Relaxed structures from a DFT study of the reaction MoCl5* → MoCl4* + Cl* on Mo(321) precovered with 10.8 NH per nm²

They can include metastable forms and reference structures, such as a clean host or a free molecule. Learned potentials proposed many of the starting structures, and made any amorphous part.

A slab (H12Mo66N12), relaxed in rev-vdW-DF2 with the first 30 atoms held:
90
Lattice="9.9571 0 0 -1.9914 11.1768 0 0 0 25" pbc="T T F"
Mo 0 0 6
Mo 7.966 1.863 6
Mo 5.974 3.726 6
Mo 3.983 5.588 6
Mo 1.991 7.451 6
Mo 0 9.314 6
Mo 2.987 0.532 6.841
Mo 0.996 2.395 6.841
Mo 8.961 4.258 6.841
Mo 6.97 6.121 6.841
Mo 4.978 7.983 6.841
Mo 2.987 9.846 6.841
Mo 5.974 1.065 7.683
Mo 3.983 2.927 7.683
Mo 1.991 4.79 7.683
Mo 0 6.653 7.683
Mo 7.966 8.516 7.683
Mo 5.974 10.379 7.683
Mo 8.961 1.597 8.525
Mo 6.97 3.46 8.525
Mo 4.978 5.322 8.525
Mo 2.987 7.185 8.525
Mo 0.996 9.048 8.525
Mo -0.996 10.911 8.525
Mo 3.983 0.266 9.366
Mo 1.991 2.129 9.366
Mo 0 3.992 9.366
Mo 7.966 5.854 9.366
Mo 5.974 7.717 9.366
Mo 3.983 9.58 9.366
Mo 6.974 0.81 10.182
Mo 4.978 2.68 10.184
Mo 2.971 4.54 10.198
Mo 0.975 6.402 10.215
Mo -1.006 8.248 10.176
Mo 6.973 10.111 10.199
Mo -0.001 10.645 11.016
Mo 0.03 1.316 11.052
Mo 7.984 3.201 11.079
Mo 5.973 5.055 11.067
Mo 3.967 6.917 11.062
Mo 1.975 8.767 11.068
Mo 4.968 0.015 11.894
Mo 3.01 1.899 11.874
Mo 1.008 3.764 11.917
Mo -0.981 5.653 11.937
Mo 6.969 7.463 11.9
Mo 4.961 9.325 11.919
Mo 8.027 0.443 12.749
Mo 8.065 9.718 12.746
Mo 6.052 2.348 12.773
Mo 4.071 4.241 12.81
Mo 2.084 6.111 12.826
Mo 0.039 8.016 12.808
Mo 0.908 1.05 13.539
Mo 8.925 2.961 13.525
Mo 0.948 10.57 13.53
Mo 4.927 6.776 13.639
Mo 6.925 4.886 13.651
Mo 2.918 8.701 13.679
N 7.299 1.615 14.25
Mo 3.727 1.762 14.316
Mo 1.794 3.437 14.346
N 5.349 3.533 14.29
N 3.404 5.5 14.289
N 1.307 7.339 14.308
N 7.324 10.902 14.289
Mo 5.803 9.279 14.427
Mo 5.802 0.041 14.498
Mo 7.771 7.326 14.54
Mo -0.177 5.455 14.553
N 8.296 4.144 15.055
N 6.216 6.112 15.116
N 4.293 8.043 15.098
N 2.208 10.091 15.118
H 7.459 1.763 15.258
H 5.266 3.505 15.32
H 3.179 5.417 15.29
H 1.247 7.381 15.335
H 7.272 11.092 15.303
N 1.06 4.497 15.829
N -0.998 6.78 15.933
N 5.026 10.518 15.899
H 8.082 3.907 16.032
H 5.993 5.91 16.098
H 4.111 7.859 16.092
H 1.924 9.894 16.083
H 4.603 10.095 16.736
H 0.966 4.355 16.84
H -1.041 6.753 16.958
